[HSEsol] B2CRh2Y(100) slab (I4/mmm), 9.4-Å-thick slab (remark: doubtful: it includes the strain energy of another functional's geometry): surface energy γ = 2.18 J/m2
[HSE06] cubic perovskite BaNbO3 (Pm-3m), substitutional Ta impurity at the Nb site, 1-in-8 replacement (remark: doubtful: the k-mesh, or the interpolation on it, may be too coarse): density of states N(E) averaged over approximately E_F ± 0.4 eV = 0.238 states/eV per atom
[MACE-MPA-0 (machine-learned potential)] C5MoSi3W (Cm): volume per atom = 11.5 A^3/atom
[HSE06] CdHg3Te7Zn3 (R3m), neutral Te monovacancy (site 2 of 7), simulation box of 42 atoms: theoretical largest gap near E_F = 0.590 eV, theoretical energy separation between the highest filled and lowest empty states = 0.590 eV
[HSE06] MgSO4 (magnesium sulphate) (I-4), (100) surface, 13.1-Å-thick slab: theoretical minimum direct band gap = 6.643 eV
[r²SCAN] Co2SiZn (Fm-3m), substitutional Ni impurity at the Si site, 1-in-8 replacement: density of states N(E) averaged over approximately E_F ± 0.4 eV = 0.560 states/eV per atom
[PBEsol] In3MoZr4 (P4/mmm), substitutional Hf impurity at the Zr site (13-fold site), 1-in-16 replacement: density of states N(E) averaged over approximately E_F ± 0.4 eV = 0.643 states/eV per atom
[r²SCAN+rVV10] trirutile-type nickel tantalate, substitutional Cr impurity at the Ni site, dopant: Cr, 12.5%: theoretical largest gap near E_F = 2.074 eV, theoretical energy separation between the highest filled and lowest empty states = 0.000 eV